First-principles data

clean β-Mo₂N (001) surface, ordered monolayer of the thiol C18H38S (R-SH → RS* + ½ H2, R = octadecyl), 3.69 molecules per nm², 2 per cell / r2SCAN+rVV10 on rev-vdW-DF2 geometries (remark: not checked against measurements; r2SCAN+rVV10's magnetism here may be an artefact; the uncoated surface has a lower, rebuilt form) / SAM formation energy per molecule vs the unfunctionalized surface and gas-phase precursor (negative if exothermic) -3.77 eV
adsorbate-free rutile-type SnO₂(110), ordered monolayer of the amine C4H11N (R-NH2 → RNH2*, R = butyl), 2.33 molecules per nm², 1 per cell / optB88-vdW on rev-vdW-DF2 geometries (remark: not checked against measurements; sensitive to the slab's thickness) / SAM formation energy per molecule vs the unfunctionalized surface and gas-phase precursor (negative if exothermic) -2.32 eV
pristine NiAl(110), ordered monolayer of the carboxylic acid C13H10O2 (R-COOH → RCOO* + ½ H2, R = biphenyl-4-yl), 4.33 molecules per nm², 2 per cell / BEEF-vdW on rev-vdW-DF2 geometries (remark: not checked against measurements) / SAM formation energy per molecule vs the unfunctionalized surface and gas-phase precursor (negative if exothermic) -1.97 eV / substrate workfunction (WF) before SAM deposition 4.89 eV
clean Al(111), ordered monolayer of the carboxylic acid C12H22O2 (R-COOH → RCOO* + ½ H2, R = undec-10-enyl), 4.15 molecules per nm², 2 per cell / r2SCAN+rVV10 on rev-vdW-DF2 geometries (remark: not checked against measurements; a thicker slab binds a little more weakly) / SAM formation energy per molecule vs the unfunctionalized surface and gas-phase precursor (negative if exothermic) -2.61 eV
bare hexagonal La2O3(0001), ordered monolayer of the amine C4H11N (R-NH2 → RNH2*, R = butyl), 3.74 molecules per nm², 2 per cell / optB88-vdW on rev-vdW-DF2 geometries (remark: not checked against measurements) / SAM formation energy per molecule vs the unfunctionalized surface and gas-phase precursor (negative if exothermic) -1.18 eV
clean Ta(110), ordered monolayer of the alkyne C14H26 (R-C≡CH → RCC* + ½ H2, R = dodecyl), 4.35 molecules per nm², 1 per cell / BEEF-vdW on rev-vdW-DF2 geometries (remark: not checked against measurements) / SAM formation energy per molecule vs the unfunctionalized surface and gas-phase precursor (negative if exothermic) -4.41 eV / substrate workfunction (WF) before SAM deposition 5.01 eV
bare Rh(111), ordered monolayer of the phosphonic acid C6H7O3P (R-PO(OH)2 → RPO3* + H2, R = phenyl), 4.02 molecules per nm², 2 per cell / rev-vdW-DF2 (remark: not checked against measurements) / SAM formation energy per molecule vs the unfunctionalized surface and gas-phase precursor (negative if exothermic) -1.19 eV / ΔE_rxn per unit area (vs uncoated surface + gas, negative if exothermic) -4.8 eV/nm² / substrate workfunction (WF) before SAM deposition 5.45 eV
pristine RuAl(110), ordered monolayer of the phosphonic acid C12H27O3P (R-PO(OH)2 → RPO3H* + ½ H2, R = dodecyl), 3.99 molecules per nm², 1 per cell / BEEF-vdW on rev-vdW-DF2 geometries (remark: not checked against measurements; r2SCAN+rVV10's magnetism here may be an artefact) / SAM formation energy per molecule vs the unfunctionalized surface and gas-phase precursor (negative if exothermic) -2.37 eV / substrate workfunction (WF) before SAM deposition 4.91 eV
4H-SiC(0001):OH, with a 1:1 ratio of OH to top-layer Si atoms, ordered monolayer of the aminosilane C15H35NSi (O-H* + R-SiMe2(NMe2) → O-SiMe2R* + HNMe2, R = undecyl), 2.04 molecules per nm², 1 per cell / BEEF-vdW on rev-vdW-DF2 geometries (remark: not checked against measurements; on the hexagonally stacked one of this polytype's two terraces) / SAM formation energy per molecule vs the unfunctionalized surface and gas-phase precursor (negative if exothermic) -0.76 eV
clean Pd(111), ordered monolayer of the phosphonic acid C8H19O3P (R-PO(OH)2 → RPO3H* + ½ H2, R = octyl), 5.09 molecules per nm², 1 per cell / r2SCAN+rVV10 on rev-vdW-DF2 geometries (remark: not checked against measurements; r2SCAN+rVV10's magnetism here may be an artefact) / SAM formation energy per molecule vs the unfunctionalized surface and gas-phase precursor (negative if exothermic) -1.70 eV / substrate workfunction (WF) before SAM deposition 5.34 eV
anatase-type TiO₂ with a clean exposed (101) plane, ordered monolayer of the carboxylic acid C7H5F9O2 (R-COOH → RCOO* + H*, R = 1H,1H,2H,2H-perfluorohexyl, H* on a surface anion), 3.45 molecules per nm², 2 per cell / optB88-vdW on rev-vdW-DF2 geometries (remark: not checked against measurements) / SAM formation energy per molecule vs the unfunctionalized surface and gas-phase precursor (negative if exothermic) -2.02 eV
clean Ni(111), ordered monolayer of the sulfonic acid C6H6O3S (R-SO3H → RSO3* + ½ H2, R = phenyl), 3.21 molecules per nm², 1 per cell / r2SCAN+rVV10 on rev-vdW-DF2 geometries (remark: not checked against measurements) / SAM formation energy per molecule vs the unfunctionalized surface and gas-phase precursor (negative if exothermic) -1.81 eV / substrate workfunction (WF) before SAM deposition 5.01 eV
pristine TiN(100), ordered monolayer of the sulfonic acid C8H18O3S (R-SO3H → RSO3* + ½ H2, R = octyl), 3.74 molecules per nm², 1 per cell / BEEF-vdW on rev-vdW-DF2 geometries (remark: not checked against measurements) / SAM formation energy per molecule vs the unfunctionalized surface and gas-phase precursor (negative if exothermic) -2.66 eV / substrate workfunction (WF) before SAM deposition 3.15 eV
clean Au(111), ordered monolayer of the phosphonic acid C4H11O3P (R-PO(OH)2 → RPO3* + H2, R = butyl), 3.92 molecules per nm², 2 per cell / rev-vdW-DF2 (remark: not checked against measurements; without the herringbone reconstruction) / SAM formation energy per molecule vs the unfunctionalized surface and gas-phase precursor (negative if exothermic) 0.95 eV / ΔE_rxn per unit area (vs uncoated surface + gas, negative if exothermic) 3.7 eV/nm² / substrate workfunction (WF) before SAM deposition 5.49 eV
clean Cu(110), ordered monolayer of the phosphonic acid C6H7O3P (R-PO(OH)2 → RPO3H* + ½ H2, R = phenyl), 3.72 molecules per nm², 1 per cell / rev-vdW-DF2 (remark: not checked against measurements; a thicker slab binds a little more weakly) / SAM formation energy per molecule vs the unfunctionalized surface and gas-phase precursor (negative if exothermic) -2.28 eV / ΔE_rxn per unit area (vs uncoated surface + gas, negative if exothermic) -8.5 eV/nm²
bare Re(0001), ordered monolayer of the carboxylic acid C9H18O2 (R-COOH → RCOO* + ½ H2, R = octyl), 5.08 molecules per nm², 1 per cell / rev-vdW-DF2 (remark: not checked against measurements) / SAM formation energy per molecule vs the unfunctionalized surface and gas-phase precursor (negative if exothermic) -2.05 eV / ΔE_rxn per unit area (vs uncoated surface + gas, negative if exothermic) -10.4 eV/nm² / substrate workfunction (WF) before SAM deposition 5.26 eV
bare Ag(111), ordered monolayer of the sulfonic acid C10H5F17O3S (R-SO3H → RSO3* + ½ H2, R = 1H,1H,2H,2H-perfluorodecyl), 2.32 molecules per nm², 1 per cell / r2SCAN+rVV10 on rev-vdW-DF2 geometries (remark: not checked against measurements) / SAM formation energy per molecule vs the unfunctionalized surface and gas-phase precursor (negative if exothermic) -1.83 eV / substrate workfunction (WF) before SAM deposition 4.53 eV
H-saturated diamond(111) with a single H bonded to each surface C atom, ordered monolayer of the alkene C12H7F17 (C-H* + R-CH=CH2 → C-CH2CH2R*, R = 1H,1H,2H,2H-perfluorodecyl), 3.04 molecules per nm², 1 per cell / optB88-vdW on rev-vdW-DF2 geometries (remark: not checked against measurements) / SAM formation energy per molecule vs the unfunctionalized surface and gas-phase precursor (negative if exothermic) -1.54 eV
clean β-Ga₂O₃ (010) surface, ordered monolayer of the sulfonic acid C18H38O3S (R-SO3H → RSO3* + H*, R = octadecyl, H* on a surface anion), 4.37 molecules per nm², 3 per cell / optB88-vdW on rev-vdW-DF2 geometries (remark: not checked against measurements; the uncoated surface has a lower, rebuilt form) / SAM formation energy per molecule vs the unfunctionalized surface and gas-phase precursor (negative if exothermic) -4.89 eV
Si(110):H (1 H per topmost Si), ordered monolayer of the alkene C6H12 (Si-H* + R-CH=CH2 → Si-CH2CH2R*, R = butyl), 3.19 molecules per nm², 2 per cell / optB88-vdW on rev-vdW-DF2 geometries (remark: not checked against measurements) / SAM formation energy per molecule vs the unfunctionalized surface and gas-phase precursor (negative if exothermic) -1.71 eV
bare Pt(111), ordered monolayer of the alcohol C4H10O (R-OH → RO* + ½ H2, R = butyl), 3.75 molecules per nm², 1 per cell / r2SCAN+rVV10 on rev-vdW-DF2 geometries (remark: not checked against measurements) / SAM formation energy per molecule vs the unfunctionalized surface and gas-phase precursor (negative if exothermic) -0.03 eV / substrate workfunction (WF) before SAM deposition 5.85 eV
bare (001) surface of the monoclinic polymorph of HfO₂, ordered monolayer of the alcohol C10H5F17O (R-OH → RO* + H*, R = 1H,1H,2H,2H-perfluorodecyl, H* on a surface anion), 3.79 molecules per nm², 1 per cell / rev-vdW-DF2 (remark: not checked against measurements; the surface may rebuild to a lower form) / SAM formation energy per molecule vs the unfunctionalized surface and gas-phase precursor (negative if exothermic) -2.70 eV / ΔE_rxn per unit area (vs uncoated surface + gas, negative if exothermic) -10.2 eV/nm²
bare CoSi2(111), ending in a Si-Co-Si trilayer, ordered monolayer of the carboxylic acid C13H26O2 (R-COOH → RCOO* + ½ H2, R = dodecyl), 5.47 molecules per nm², 2 per cell / BEEF-vdW on rev-vdW-DF2 geometries (remark: not checked against measurements; includes a rearrangement of the surface) / SAM formation energy per molecule vs the unfunctionalized surface and gas-phase precursor (negative if exothermic) -0.48 eV
bare tetragonal SrTiO3(001), SrO-ended, ordered monolayer of the thiol C18H38S (R-SH → RS* + H*, R = octadecyl, H* on a surface anion), 4.95 molecules per nm², 3 per cell / BEEF-vdW on rev-vdW-DF2 geometries (remark: not checked against measurements; protons moved, so the layer isn't quite the equation's product) / SAM formation energy per molecule vs the unfunctionalized surface and gas-phase precursor (negative if exothermic) -2.13 eV
clean Ti(0001), ordered monolayer of the amine C10H6F17N (R-NH2 → RNH2*, R = 1H,1H,2H,2H-perfluorodecyl), 2.25 molecules per nm², 1 per cell / optB88-vdW on rev-vdW-DF2 geometries (remark: not checked against measurements; r2SCAN+rVV10's magnetism here may be an artefact; without spin, though the layer may be magnetic) / SAM formation energy per molecule vs the unfunctionalized surface and gas-phase precursor (negative if exothermic) -2.25 eV
bare ZrN(100), ordered monolayer of the thiol C8H18S (R-SH → RS* + ½ H2, R = octyl), 3.82 molecules per nm², 2 per cell / BEEF-vdW on rev-vdW-DF2 geometries (remark: not checked against measurements) / SAM formation energy per molecule vs the unfunctionalized surface and gas-phase precursor (negative if exothermic) -2.12 eV / substrate workfunction (WF) before SAM deposition 2.70 eV
clean Ir(111), ordered monolayer of the thiol C10H5F17S (R-SH → RS* + ½ H2, R = 1H,1H,2H,2H-perfluorodecyl), 2.24 molecules per nm², 1 per cell / rev-vdW-DF2 (remark: not checked against measurements; a thicker slab probably binds a little more strongly) / SAM formation energy per molecule vs the unfunctionalized surface and gas-phase precursor (negative if exothermic) -2.41 eV / ΔE_rxn per unit area (vs uncoated surface + gas, negative if exothermic) -5.4 eV/nm²
bare rutile GeO2(110), ordered monolayer of the alcohol C8H18O (R-OH → RO* + H*, R = octyl, H* on a surface anion), 2.8 molecules per nm², 1 per cell / optB88-vdW on rev-vdW-DF2 geometries (remark: not checked against measurements; sensitive to the slab's thickness) / SAM formation energy per molecule vs the unfunctionalized surface and gas-phase precursor (negative if exothermic) -2.42 eV
pristine TiC(100), ordered monolayer of the amine C4H11N (R-NH2 → RNH2*, R = butyl), 4.29 molecules per nm², 2 per cell / rev-vdW-DF2 (remark: not checked against measurements) / SAM formation energy per molecule vs the unfunctionalized surface and gas-phase precursor (negative if exothermic) -1.09 eV / ΔE_rxn per unit area (vs uncoated surface + gas, negative if exothermic) -4.7 eV/nm² / substrate workfunction (WF) before SAM deposition 4.69 eV
bare W(110), ordered monolayer of the carboxylic acid C8H8O2 (R-COOH → RCOO* + ½ H2, R = benzyl), 4.04 molecules per nm², 2 per cell / BEEF-vdW on rev-vdW-DF2 geometries (remark: not checked against measurements) / SAM formation energy per molecule vs the unfunctionalized surface and gas-phase precursor (negative if exothermic) -2.01 eV / substrate workfunction (WF) before SAM deposition 5.05 eV
bare (001) surface of the monoclinic polymorph of WO₃, ordered monolayer of the carboxylic acid C12H25NO2 (R-COOH → RCOO* + H*, R = 11-aminoundecyl, H* on a surface anion), 3.69 molecules per nm², 2 per cell / rev-vdW-DF2 (remark: not checked against measurements; protons moved, so the layer isn't quite the equation's product) / SAM formation energy per molecule vs the unfunctionalized surface and gas-phase precursor (negative if exothermic) -2.22 eV / ΔE_rxn per unit area (vs uncoated surface + gas, negative if exothermic) -8.2 eV/nm²
pristine MgO(100), ordered monolayer of the amine C18H39N (R-NH2 → RNH2*, R = octadecyl), 4.55 molecules per nm², 2 per cell / r2SCAN+rVV10 on rev-vdW-DF2 geometries (remark: not checked against measurements) / SAM formation energy per molecule vs the unfunctionalized surface and gas-phase precursor (negative if exothermic) -2.23 eV